Simulation summary

Calculations on a Ti-for-Ga substitution in GaInZnO4 (R3m, No. 160) (ordered approximant, net defect charge +1 e, 1×10²⁶ defects/m³, e-ph scattering omitted) with PBEsol (partly with r2SCAN force constants) + T-matrix and Boltzmann transport (remark: the same calculation in r2SCAN missed its lab check on dopants that give free carriers; the real, disordered material conducts heat much less well) yield a mean phonon-defect scattering rate from the mass change alone (1.5 THz) of 0.056 ns⁻¹. With r2SCAN + T-matrix and Boltzmann transport, we obtain for Co on Hf's site in monoclinic HfO2 (P21/c) (charge -2, 3 unpaired electrons, no free-carrier scattering, 1e20 defects/cm³) (remark: this method missed its lab check on dopants that give free carriers; leaves out scattering by the defect's spin or reorientation; the host's anharmonic force constants fit less well than usual) a mean phonon-defect scattering rate from the mass change alone (1.5 THz) of 0.48 ns⁻¹, a mean phonon-defect scattering rate from the mass change alone (2 THz) of 1.5 ns⁻¹, a mean phonon-defect scattering rate from the mass change alone (3 THz) of 9.6 ns⁻¹, a mean phonon-defect scattering rate from the mass change alone (4 THz) of 33 ns⁻¹, a mean phonon-defect scattering rate from the mass change alone (6 THz) of 47 ns⁻¹ and a mean phonon-defect scattering rate from the mass change alone (8 THz) of 34 ns⁻¹. With PBEsol (partly with r2SCAN force constants) + T-matrix and Boltzmann transport, we obtain for a W-for-Ga substitution in corundum-type Ga2O3 (charge state +3, free-carrier scattering neglected, defect concentration 1 × 10²⁰ cm⁻³) (remark: the same calculation in r2SCAN missed its lab check on dopants that give free carriers) a mean phonon-defect scattering rate from the mass change alone (1.5 THz) of 1.1 ns⁻¹, a mean phonon-defect scattering rate from the mass change alone (2 THz) of 5.8 ns⁻¹, a mean phonon-defect scattering rate from the mass change alone (3 THz) of 110 ns⁻¹, a mean phonon-defect scattering rate from the mass change alone (4 THz) of 51 ns⁻¹, a mean phonon-defect scattering rate from the mass change alone (6 THz) of 43 ns⁻¹ and a mean phonon-defect scattering rate from the mass change alone (8 THz) of 35 ns⁻¹. With PBEsol (partly with r2SCAN force constants) + T-matrix and Boltzmann transport, we obtain for Mg on Si's site in zinc-blende GeSi (F-43m) (ordered model, neutral, 2 unpaired electrons, 1e20 defects/cm³) (remark: the same calculation in r2SCAN missed its lab check; leaves out scattering by the defect's spin or reorientation; the change in the bonds probably reaches beyond the atoms calculated; rough, as its electronic state depends on the k-points; the real, disordered material conducts heat much less well) a mean phonon-defect scattering rate from the mass change alone (0.5 THz) of 3.2e-05 ns⁻¹, a mean phonon-defect scattering rate from the mass change alone (1 THz) of 0.00056 ns⁻¹, a mean phonon-defect scattering rate from the mass change alone (1.5 THz) of 0.0033 ns⁻¹, a mean phonon-defect scattering rate from the mass change alone (2 THz) of 0.017 ns⁻¹, a mean phonon-defect scattering rate from the mass change alone (3 THz) of 0.19 ns⁻¹ and a mean phonon-defect scattering rate from the mass change alone (4 THz) of 0.15 ns⁻¹.